| crystal | symmetry | method | result |
|---|---|---|---|
| olivine-type CaYbInS4 | - | r2SCAN+rVV10 | me* (DOS) 17 m_e; effective density of states in the conduction band at room temperature 1.7e+21 per cm³; energy separation to the next conduction band of the same spin 0.00 eV; hole eff. mass 1.5 m_e; hole density-of-states effective mass 2.0 m_e; valence-band effective DOS at room temperature 6.8e+19 per cm³ |
| Cs3PaCl7 | Cm | r2SCAN+rVV10 | me* (DOS) 14 m_e; effective density of states in the conduction band at room temperature 1.4e+21 per cm³; energy separation to the next conduction band of the same spin 0.00 eV; separation between the spin-up and spin-down conduction band minima 0.46 eV; hole density-of-states effective mass 19 m_e; valence-band effective DOS at room temperature 2.1e+21 per cm³ |
| half-Heusler HfPtSn | - | r²SCAN | me* (DOS) 1.8 m_e; effective density of states in the conduction band at room temperature 5.9e+19 per cm³; energy separation between the two lowest conduction bands 0.77 eV; hole eff. mass 0.64 m_e; hole density-of-states effective mass 2.5 m_e; valence-band effective DOS at room temperature 9.7e+19 per cm³ |
| rhombohedral KNa2SmI6 | R3, no. 146 | r2SCAN+rVV10 | me* (DOS) 12 m_e; effective density of states in the conduction band at room temperature 1.1e+21 per cm³; energy separation between the two lowest conduction bands 0.01 eV; hole eff. mass 5.1 m_e; hole density-of-states effective mass 5.4 m_e; valence-band effective DOS at room temperature 3.2e+20 per cm³ |